First-principles data

At the HSE06-D3(BJ)//r2SCAN+rVV10 level, methylsilane adsorbed on clean germanium (100) surface with p(2×2) ordering of buckled dimers (A = 1.28 nm² per cell) (remark: not checked against measurements) shows an adsorption energy of the intact molecule, negative when bound of -0.64 eV.
At the HSE06-D3(BJ)//r2SCAN+rVV10 level, bis(tert-butylimido)bis(dimethylamido)molybdenum adsorbed on a full inhibitor layer of trimethoxy(propyl)silane (bound by Si(nPr)(OMe)3 + H* → SiC5H13O2* + CH4O; 2.8 per nm²) on amorphous SiO2 with 4.1 OH per nm² (1.45 nm² cell) (remark: not checked against measurements; one patch of a glass that a learned potential made; the slab has a lower form) shows an adsorption energy of the intact molecule, negative when bound of -0.81 eV.
According to optB88-vdW//r2SCAN+rVV10, MoCl5 adsorbed on a full inhibitor layer of 1,2,4-triazole (bound by triazole + OH* → C2H2N3* + H2O; 2.7 per nm²), less one molecule per cell, on amorphous Al<sub>2</sub>O<sub>3</sub> surface with an OH density of 7.2 nm⁻² (A = 1.11 nm² per cell) (remark: not checked against measurements; includes a rearrangement of the surface; one patch of a glass that a learned potential made; the slab has a lower form) has an adsorption energy of the intact molecule, negative when bound of -1.84 eV.
According to optB88-vdW//r2SCAN+rVV10, TiI4 adsorbed on clean TiN (100) facet (A = 1.16 nm² per cell) (remark: not checked against measurements) has an adsorption energy of the intact molecule, negative when bound of -4.01 eV.
At the HSE06-D3(BJ)//r2SCAN+rVV10 level, (1,3-cyclohexadiene)(p-cymene)ruthenium adsorbed on amorphous Si<sub>3</sub>N<sub>4</sub>, surface groups: 4.3 NH<sub>2</sub>/nm² + 4.3 NH/nm² (A = 1.16 nm² per cell) (remark: not checked against measurements; one patch of a glass that a learned potential made; the slab has a lower form) shows an adsorption energy of the intact molecule, negative when bound of -1.17 eV.
According to r2SCAN+rVV10, H2 adsorbed on pristine Ru(10-10) (A = 0.92 nm² per cell) (remark: r2SCAN+rVV10's magnetism here may be an artefact; the adsorbed molecule has a nearly broken bond) has an adsorption energy of the intact molecule, negative when bound of -0.73 eV.
According to r2SCAN+rVV10, pyrrole adsorbed on bare W(110) (1.13 nm² cell) has an adsorption energy of the intact molecule, negative when bound of -2.74 eV.
According to optB88-vdW//r2SCAN+rVV10, MoO2Cl2 adsorbed on a full inhibitor layer of ethanol (bound by EtOH + OH* → C2H5O* + H2O; 4.7 per nm²), less one molecule per cell, on amorphous Ta<sub>2</sub>O<sub>5</sub> surface with an OH density of 4.7 nm⁻² (A = 1.27 nm² per cell) (remark: not checked against measurements; one patch of a glass that a learned potential made; the slab has a lower form) has an adsorption energy of the intact molecule, negative when bound of -1.16 eV.
At the optB88-vdW//r2SCAN+rVV10 level, MoCl5 adsorbed on a full inhibitor layer of 1-hexyne (bound by BuCCH → C6H9* + ½ H2; 5.9 per nm²), less one molecule per cell, on bare Mo(110) (1.54 nm² cell) (remark: not checked against measurements; it binds more strongly between the inhibitors; the adsorbed precursor is ionized, so this holds only at about one per cell) shows an adsorption energy of the intact molecule, negative when bound of -1.35 eV.
According to optB88-vdW//r2SCAN+rVV10, MoCl5 adsorbed on a full inhibitor layer of acetylacetone (enol) (bound by Hacac → C5H7O2* + ½ H2; 2.7 per nm²), less one molecule per cell, on pristine Co(0001) (A = 1.47 nm² per cell) (remark: not checked against measurements; the inhibitors move aside, over an unknown barrier) has an adsorption energy of the intact molecule, negative when bound of -4.32 eV.
According to HSE06-D3(BJ)//r2SCAN+rVV10, (cyclopentadienyl)tris(dimethylamido)hafnium adsorbed on a full inhibitor layer of trimethoxy(propyl)silane (bound by Si(nPr)(OMe)3 + H* → SiC5H13O2* + CH4O; 2.5 per nm²) on amorphous HfO<sub>2</sub> surface with an OH density of 6.7 nm⁻² (A = 1.19 nm² per cell) (remark: not checked against measurements; one patch of a glass that a learned potential made) has an adsorption energy of the intact molecule, negative when bound of -0.73 eV.
At the r2SCAN+rVV10 level, (2,4-dimethylpentadienyl)(ethylcyclopentadienyl)ruthenium adsorbed on pristine Cu(111) (A = 0.88 nm² per cell) (remark: crowded by its periodic images) shows an adsorption energy of the intact molecule, negative when bound of -1.16 eV.
According to HSE06-D3(BJ)//r2SCAN+rVV10, MoCl5 adsorbed on a full inhibitor layer of acetic acid (bound by AcOH + OH* → C2H3O2* + H2O; 4.5 per nm²) on hydroxylated m-ZrO<sub>2</sub>(-111) with 4.5 bridging OH/nm² (A = 1.33 nm² per cell) (remark: not checked against measurements) has an adsorption energy of the intact molecule, negative when bound of -0.88 eV.
At the ωB97M-V//r2SCAN+rVV10 level, (cyclopentadienyl)trimethoxohafnium adsorbed on amorphous TiO<sub>2</sub> surface with an OH density of 4.1 nm⁻² (A = 1.46 nm² per cell) (remark: not checked against measurements; one patch of a glass that a learned potential made) shows an adsorption energy of the intact molecule, negative when bound of -2.40 eV.
According to rev-vdW-DF2//r2SCAN+rVV10, aniline adsorbed on bare Pt(111) (1.07 nm² cell) (remark: this method missed its lab check on desorption; its electronic state is in doubt) has an adsorption energy of the intact molecule, negative when bound of -2.17 eV.
At the HSE06-D3(BJ)//r2SCAN+rVV10 level, tetrakis(ethylmethylamido)hafnium adsorbed on a-MoO<sub>3</sub> surface (4.1 OH nm⁻²) representing the native oxide of molybdenum (A = 1.46 nm² per cell) (remark: not checked against measurements; an electron probably moves on adsorption; one patch of a glass that a learned potential made) shows an adsorption energy of the intact molecule, negative when bound of -2.11 eV.
According to r2SCAN+rVV10, SiH2Cl2 adsorbed on 2×1 reconstruction of the Si<sub>0.5</sub>Ge<sub>0.5</sub> (100) surface terminated with one hydrogen per dimerized atom (A = 1.22 nm² per cell) (remark: not checked against measurements; one random arrangement of the alloy) has an adsorption energy of the intact molecule, negative when bound of -0.30 eV.